Computed values

1. Cd3 Te4 Zn1 (#26), (010) surface plane, 15.6 Å slab: HSE06 hybrid DFT mean nearest-neighbour distance 2.753 Å, vertical distance between the film's topmost and bottommost nuclei 13.39 Å, closest atom–atom distance 2.686 Å